Calculated properties

PBEsol gives ordered Cd0.5Zn0.5Sn2O5 (Amm2) (lattice parameters set to MgZnSn4O10 values) (remark: doubtful) a directionally averaged hole effective mass (harmonic mean) of 1.206 m₀.